DFT results

According to ωB97X-D3(BJ), a reaction intermediate (BCl3 + GeH2 → BCl2GeH2Cl, insertion, gas phase) (singlet, with both the old and the new bonds, off the path) has an entropy at 298 K and 1 bar relative to the separated reactants of -143.3 J/(mol K), a B-H distance (additional bond between the two reactants) of 1.31 Å, a B-H Mayer bond order (additional bond between the two reactants) of 0.57 and a total Hirshfeld charge on the first reactant's atoms of -0.17 e.
According to hybrid DFT (HSE06), a Ti(i) center in AlGa3P4 (#215) (an ordered alloy) (remark: a lower state may be missing; this method missed its lab check on levels) has a zero phonon line (electron capture at charge +2) of 1.51 eV, a relaxation energy (electron capture at charge +2) of 0.15 eV, a mean phonon energy (electron capture at charge +2) of 36 meV, a lower bound on the Huang Rhys factor (electron capture at charge +2) of 4.2, a classical barrier to nonradiative capture (electron capture at charge +2) of 3.09 eV and an emission peak if radiative (electron capture at charge +2) of 1.36 eV.
At the r2SCAN on r2SCAN+rVV10 geometries level, an O atom (in OH; bonded to H, and to 3 Cu of the surface) of reacted HNO3 (split into NO2 (on Cu) and OH (on Cu)) on clean Cu(111) (coverage 1.14 per nm²) (remark: other products may be lower) shows a Bader charge of O (ground state) of -1.26 e, a Bader charge of O (with the core hole, counting its charge) of -0.86 e and an adsorbate's gain of Bader electrons with the core hole (which overstates the charge transfer) of 0.49.
According to HISS + transition-state theory with a kT/h prefactor, Ge dangling bond with two Ge and one O back bonds near the Ge(001)/GeO2 interface (0.9 Å into the Ge from interface 1, total charge -1, reaction: Ge-H → H in one of that atom's back bonds) (remark: one path at one site in one model; a carrier stays in the bands, so the reacting atoms have another charge; not checked against measurements) has a log10 of the zero-point-corrected forward rate per second (at 125 °C) of -7.2, a log10 of the zero-point-corrected forward rate per second (at 400 °C) of 1.3, a log10 of the zero-point-corrected reverse rate per second (at 125 °C) of 4.3 and a log10 of the zero-point-corrected reverse rate per second (at 400 °C) of 8.0.
At the r2SCAN+rVV10 level, polar orthorhombic (Pca21) HfO2 with La on 6.25% of the cation sites and compensating vacancies on 1.56% of the O sites ((001) film at 0% biaxial strain, one quasi-random Hf30La2O63 cell, uniform polarization reversal with the polar and spacer layers swapping roles) (remark: this method missed its lab check; real films switch at far lower fields) shows an intrinsic coercive field from the path's steepest slope (forward) of 20.2 MV/cm and an intrinsic coercive field from the path's steepest slope (backward) of 8.5 MV/cm.
According to DFT (r2SCAN), an In atom (bonded to 6 O; 3.80 Å from the defect) (the lower in coupling of 2 such) at an O vacancy holding one H (charge +1; as H on metal; the missing O was bonded to 3 In; nearest metals In at 2.0 Å, In at 2.3 Å, In at 3.4 Å, In at 3.6 Å and In at 3.8 Å) in amorphous oxide of In and Zn in the atomic ratio 2:1 (remark: such values missed their lab check, which had only other elements; a learned potential made the glass) has a quadrupole coupling C_Q of ¹¹⁵In of -122 MHz and a field-gradient asymmetry η of 0.76.
At the DFT (PBEsol) level, Pd_4 on hydroxylated m-HfO2(-111) (2.3 terminal and 2.3 bridging OH groups per nm²) (unreacted with the surface) (remark: the same calculation in r2SCAN+rVV10 missed its lab check; may include a change of the surface itself) shows an energy of the heaped or upright form less the flat-lying form of -0.50 eV.
According to LAK on r2SCAN geometries, an O atom (bonded to 1 Ga and 2 Zn; 3.88 Å from the defect) at interstitial H (charge -1; as H on metal; nearest metals Zn at 1.6 Å, Zn at 1.8 Å, Ga at 2.5 Å, Zn at 3.1 Å and In at 3.2 Å) in amorphous In-Ga-Zn oxide (In:Ga:Zn = 1:3:6) (remark: such values missed their lab check; a learned potential made the glass; usually not the lowest form at this charge) has a quadrupole coupling C_Q of ¹⁷O of -4.23 MHz.